{"formula": "trigonal CsTh₂As₃", "sg": "P3̄m1, no. 164", "xc": "DD-RSH-CAM with spin-orbit coupling", "computed difference between the lowest direct and fundamental band gaps (E_dir − Eg) in DD-RSH-CAM [eV]": 0.17}
{"formula": "spinel CdIn₂Se₄", "xc": "DD-RSH-CAM with spin-orbit coupling", "computed difference between the lowest direct and fundamental band gaps (E_dir − Eg) in DD-RSH-CAM [eV]": 0.07}